Within GGA-PBE, Hf3Nb3C5 (space group Cm) (-1% biaxial strain in the (100) plane) is found to have a lattice parameter a of 5.627 Å, a length of lattice vector b of 9.553 Å, a unit-cell parameter c of 5.537 Å, a ρ of 10.33 g/cm³, a mean nearest-neighbor separation of 2.159 Å and a shortest Nb–X distance (X in the first shell) of 2.104 Å.
Within GFN1-xTB (tight binding), the indium gallium nitride InGa$_{2}$N$_{3}$ (space group I$\bar{4}$m2) (+2% biaxial strain in the (001) plane, other dimensions held) is found to have an E$_{strained}$ − E$_{unstrained}$ of 6.884 meV per atom and an avg. in-plane stress (+ = tension) of 3.706 GPa.
ZrTiCo2Bi2 (space group P-4m2) (on the lattice of ZrTiCo2Sb2) was studied in BLYP (remark: doubtful), where its static dielectric constant κ equals 33.1.
Within PET-MAD-S 1.6+D3(BJ) (machine-learned potential), ordered InTe0.125S0.125Se0.75 (space group Cm, no. 8) (biaxial ε_∥ = +1.6%, (100) plane) is found to have an E$_{strained}$ − E$_{unstrained}$ of 3.845 meV per atom and an avg. in-plane stress (+ = tension) of 1.242 GPa.